formula & system & functional & remark & result \\
\hline
aqueous Si–H oxidation of SiF$_{3}$-H with ClO⁻ as the oxidizing agent & explicit solvation by 3 extra waters, 1 molar etchant, oxidation in more than one elementary step & LC-ωPBE-D3(BJ)/SMD//B3LYP-D4 & this method missed its lab check; the change with temperature is unreliable; only the oxidant's O transfer was searched, and its Cl transfer may be much faster & log10 of the per-bond transition state theory rate in s⁻¹ at 80 °C in 1 M etchant -0.6 \\
Ge–O bond cleavage of the Ge(GeH$_{3}$)$_{2}$(OH)–OGeH$_{3}$ cluster (native GeOx model) by OH⁻ in water & 3 additional explicit water molecules, 1 M etchant, associative mechanism & LC-ωPBE-D3(BJ)/SMD//B3LYP-D4 & this method missed its lab check; the change with temperature is unreliable & log10 of the per-bond transition state theory rate in s⁻¹ at 80 °C in 1 M etchant 4.5 \\
Si–Si acid hydrolysis of SiH$_{2}$F-SiH$_{3}$ (silicon cluster model, aqueous, with H$_{3}$O⁺) & 3 additional explicit water molecules, 1 M etchant, associative mechanism & LC-ωPBE-D3(BJ)/SMD//B3LYP-D4 & this method missed its lab check; the change with temperature is unreliable; probably too high, as the hydronium must stay beside the bond & log10 of the per-bond transition state theory rate in s⁻¹ at 80 °C in 1 M etchant -13.0; log10 of the per-bond transition state theory rate in s⁻¹ at 160 °C in 1 M etchant -10.1 \\
the aqueous cleavage of the Si-N bond of Si(OH)3-NHSiH3 (a cluster model of silicon nitride) by acid hydrolysis with H3O⁺ & 1 further explicit water, etchant at 1 mol/L, associative path & ωB97M-V/C-PCM//B3LYP-D4 & this method missed its lab check; the change with temperature is unreliable; with so few waters the barrier may be far off; ωB97M-V's Si-N barriers are far below those from measured etch rates & log10 of the per-bond transition state theory rate in s⁻¹ at 80 °C in 1 M etchant 9.4; log10 of the per-bond transition state theory rate in s⁻¹ at 160 °C in 1 M etchant 8.7 \\
Zr-N bond-breaking reaction in wet etching of an oxidized zirconium nitride surface (modeled as the cluster ZrF$_{3}$-NHZr(OH)$_{3}$) by aqueous HF$_{2}$⁻ & with 3 extra explicit water molecules and 1 M etchant, route where the new group first attaches to the metal & r2SCAN-D4/SMD//B3LYP-D4 & this method missed its lab check; the change with temperature is unreliable; the metal has fewer neighbors than in many solids, so may react far more easily than its film; the metal may hold too few waters; ωB97M-V's barriers on metals are below measured ones; forms with a further bridge, which can be much lower, were left out & log10 of the per-bond transition state theory rate in s⁻¹ at 80 °C in 1 M etchant 4.3 \\
the aqueous cleavage of the Hf-O bond of Hf(OH)3-OTi(OH)3 (a cluster model of doped or mixed HfO2) by HCl & 3 further explicit waters, etchant at 1 mol/L, its parts already together, a path on which the metal first binds the new group & PBE0-D3(BJ)/SMD//B3LYP-D4 & this method missed its lab check; the change with temperature is unreliable; the metal has fewer neighbors than in many solids, so may react far more easily than its film; the metal may hold too few waters; ωB97M-V's barriers on metals are below measured ones; forms with a further bridge, which can be much lower, were left out & log10 of the Eyring rate constant per bond (s⁻¹) at 80 °C and 1 M preassociated etchant 1.6 \\
the aqueous oxidation of the Si-Si bond of SiHF2-SiH3 (a cluster model of silicon) by H2O2 with NH3 & 3 further explicit waters, etchant at 1 mol/L, its parts already together, multistep oxidation & r2SCAN-D4/SMD//B3LYP-D4 & this method missed its lab check; the change with temperature is unreliable & log10 of the Eyring rate constant per bond (s⁻¹) at 80 °C and 1 M preassociated etchant 7.9 \\
aqueous reaction Si(NHSiH$_{3}$)(NH$_{2}$)$_{2}$-NHSiH$_{3}$ + F⁻ + NH$_{4}$⁺ (Si–N cleavage, silicon nitride cluster model) & 3 additional explicit water molecules, 1 M preassociated etchant, associative pathway & ωB97M-V/C-PCM//B3LYP-D4 & this method missed its lab check; the change with temperature is unreliable; probably overstates the barrier, as another protonated group would leave first; ωB97M-V's Si-N barriers are far below those from measured etch rates & log10 of the Eyring rate constant per bond (s⁻¹) at 80 °C and 1 M preassociated etchant 2.9 \\
the aqueous cleavage of the Ge-Ge bond of Ge(GeH3)(OH)2-GeH3 (a cluster model of germanium) by HF & 1 further explicit water, etchant at 1 mol/L, direct path with no adduct & PBE0-D3(BJ)/SMD//B3LYP-D4 & this method missed its lab check; the change with temperature is unreliable; ωB97M-V's barriers for Ge and SiGe are far above those from measured etch rates & log10 of the per-bond transition state theory rate in s⁻¹ at 80 °C in 1 M etchant -14.7 \\
the aqueous cleavage of the Ta-O bond of TaO(OH)2-OTaO(OH)2 (a cluster model of Ta2O5) by HF2⁻ & 4 further explicit waters, etchant at 1 mol/L, a path on which the metal first binds the new group & ωB97M-V/C-PCM//B3LYP-D4 & this method missed its lab check; the change with temperature is unreliable; the metal has fewer neighbors than in many solids, so may react far more easily than its film; the metal may hold too few waters; ωB97M-V's barriers on metals are below measured ones; forms with a further bridge, which can be much lower, were left out & log10 of the per-bond transition state theory rate in s⁻¹ at 80 °C in 1 M etchant 2.3 \\
the aqueous oxidation of the Si-Si bond of SiH-Si at a corner of a ten-atom cage cut from silicon and capped with H, as on a (111) face (a cluster model of silicon) by H2O2 with F⁻ & 3 further explicit waters, etchant at 1 mol/L, its parts already together, multistep oxidation & r2SCAN-D4/SMD//B3LYP-D4 & this method missed its lab check; the change with temperature is unreliable & log10 of the Eyring rate constant per bond (s⁻¹) at 80 °C and 1 M preassociated etchant 0.5 \\
breaking of the Si-O bond in a cluster model of SiO$_{2}$, Si(OH)F$_{2}$-OSiH$_{3}$, on reaction with OH⁻ in the aqueous phase & 6 additional explicit water molecules, 1 M etchant, associative mechanism & r2SCAN-D4/SMD//B3LYP-D4 & this method missed its lab check; the change with temperature is unreliable & log10 of the per-bond transition state theory rate in s⁻¹ at 80 °C in 1 M etchant 5.0 \\
water-induced rupture of the Ge–Ge bond in the model germanium cluster GeH(GeH$_{3}$)(OH)-GeH$_{3}$ with the aid of H$_{3}$PO$_{4}$ in aqueous medium & microsolvated by 3 additional H2O, c(etchant) = 1 mol/L, direct path without an adduct & ωB97M-V/C-PCM//B3LYP-D4 & this method missed its lab check; the change with temperature is unreliable; ωB97M-V's barriers for Ge and SiGe are far above those from measured etch rates & log10 of the per-bond transition state theory rate in s⁻¹ at 80 °C in 1 M etchant -13.4; log10 of the per-bond transition state theory rate in s⁻¹ at 160 °C in 1 M etchant -10.5 \\
breaking of the Si-Ge bond in a cluster model of SiGe, SiH$_{2}$(GeH$_{3}$)-GeH$_{3}$, on reaction with HF$_{2}$⁻ in the aqueous phase & 1 extra explicit H2O, 1 M etchant, associative mechanism & LC-ωPBE-D3(BJ)/SMD//B3LYP-D4 & this method missed its lab check; the change with temperature is unreliable; a lower path may exist; with so few waters the barrier may be far off; ωB97M-V's barriers for Ge and SiGe are far above those from measured etch rates & log10 of the per-bond transition state theory rate in s⁻¹ at 80 °C in 1 M etchant -4.9 \\
wet-etch scission of the Si-Si bond of the Si-rich SiN_x model cluster Si(NH$_{2}$)$_{3}$-SiH$_{3}$ by HF$_{2}$⁻ & 3 additional explicit water molecules, 1 M etchant, associative mechanism & DLPNO-CCSD(T)/CBS//B3LYP-D4 plus ωB97M-V/SMD solvation & this method missed its lab check; the change with temperature is unreliable; probably overstates the barrier, as another protonated group would leave first; a lower path may exist & log10 of the per-bond transition state theory rate in s⁻¹ at 80 °C in 1 M etchant 2.4 \\
the aqueous cleavage of the Si-As bond of SiF3-AsH2 (a cluster model of arsenic-doped silicon) by F⁻ & 3 further explicit waters, etchant at 1 mol/L, associative path & r2SCAN-D4/SMD//B3LYP-D4 & this method missed its lab check; the change with temperature is unreliable & log10 of the per-bond transition state theory rate in s⁻¹ at 80 °C in 1 M etchant 6.6 \\
Ge-O bond breaking by H$_{3}$PO$_{4}$(aq) in GeO$_{2}$ modeled as a Ge(OH)$_{3}$-OGe(OH)$_{3}$ cluster & 2 additional explicit water molecules, 1 M etchant, associative mechanism & LC-ωPBE-D3(BJ)/SMD//B3LYP-D4 & this method missed its lab check; the change with temperature is unreliable & log10 of the per-bond transition state theory rate in s⁻¹ at 80 °C in 1 M etchant 6.0; log10 of the per-bond transition state theory rate in s⁻¹ at 160 °C in 1 M etchant 5.0 \\
the aqueous cleavage of the Si-Si bond of Si(OH)F-Si on an edge of a ten-atom cage cut from silicon and capped with H, as on a (100) face (a cluster model of silicon) by OH⁻ with N(CH3)4⁺ & 3 further explicit waters, etchant at 1 mol/L, its parts already together, associative path & PBE0-D3(BJ)/SMD//B3LYP-D4 & this method missed its lab check; the change with temperature is unreliable & log10 of the Eyring rate constant per bond (s⁻¹) at 80 °C and 1 M preassociated etchant 3.6 \\
the aqueous oxidation of the Si-H bond of SiH-H on an edge of a ten-atom cage cut from silicon and capped with H, as on a (100) face (a cluster model of silicon) by H2O2 with HCl & 3 further explicit waters, etchant at 1 mol/L, its parts already together, one-step oxidation & ωB97M-V/C-PCM//B3LYP-D4 & this method missed its lab check; the change with temperature is unreliable; probably too high, as this functional overestimates saddles with a long O-O bond & log10 of the Eyring rate constant per bond (s⁻¹) at 80 °C and 1 M preassociated etchant -9.6 \\
aqueous cleavage of the Sn-O bond of Sn(CH3)(OH)2-OSn(OH)2CH3 (a cluster model of a tin-oxo resist) by two HF & pathway with the new ligand coordinating to the metal first, 3 additional explicit waters, preformed etchant complex at 1 mol/L & LC-ωPBE-D3(BJ)/SMD//B3LYP-D4 & this method missed its lab check; the change with temperature is unreliable; the metal has fewer neighbors than in many solids, so may react far more easily than its film; the metal may hold too few waters; ωB97M-V's barriers on metals are below measured ones; forms with a further bridge, which can be much lower, were left out & log10 of the Eyring rate constant per bond (s⁻¹) at 80 °C and 1 M preassociated etchant 7.1 \\
oxalic-acid wet-etch step that breaks the Zn-O bond of Zn(OH)(H$_{2}$O)$_{2}$-OIn(OH)$_{2}$(H$_{2}$O) in water (cluster model of an IGZO- or ITO-type oxide of In, Ga, Zn or Sn) & with 3 extra explicit water molecules and 1 M etchant, route where the new group first attaches to the metal & r2SCAN-D4/SMD//B3LYP-D4 & this method missed its lab check; the change with temperature is unreliable; the metal has fewer neighbors than in many solids, so may react far more easily than its film; the metal may hold too few waters; ωB97M-V's barriers on metals are below measured ones; forms with a further bridge, which can be much lower, were left out & log10 of the per-bond transition state theory rate in s⁻¹ at 80 °C in 1 M etchant 8.5 \\
acid-assisted hydrolytic rupture of the Si–F bond in Si(SiH$_{3}$)$_{3}$–F (a cluster mimicking halogen-etched silicon) by the H$_{3}$O⁺ ion in aqueous media & microsolvated by 2 additional H2O, c(etchant) = 1 mol/L, direct path without an adduct & r2SCAN-D4/SMD//B3LYP-D4 & this method missed its lab check; the change with temperature is unreliable; probably too high, as the hydronium must stay beside the bond & log10 of the per-bond transition state theory rate in s⁻¹ at 80 °C in 1 M etchant -0.6; log10 of the per-bond transition state theory rate in s⁻¹ at 160 °C in 1 M etchant 0.3 \\
ring opening of SiH$_{2}$(SiH$_{2}$)$_{4}$ (an amorphous Si cluster model) by OH⁻ in aqueous solution at the Si-Si bond of SiH$_{2}$-SiH$_{2}$ & 3 additional explicit water molecules, 1 M etchant, associative mechanism & r2SCAN-D4/SMD//B3LYP-D4 & this method missed its lab check; the change with temperature is unreliable & log10 of the per-bond transition state theory rate in s⁻¹ at 80 °C in 1 M etchant 3.3 \\
the aqueous oxidation of the Ge-Ge bond of GeH2(GeH3)-GeH3 (a cluster model of germanium) by HO2⁻ & 4 further explicit waters, etchant at 1 mol/L, one-step oxidation & r2SCAN-D4/SMD//B3LYP-D4 & this method missed its lab check; the change with temperature is unreliable; ωB97M-V's barriers for Ge and SiGe are far above those from measured etch rates & log10 of the per-bond transition state theory rate in s⁻¹ at 80 °C in 1 M etchant -0.7 \\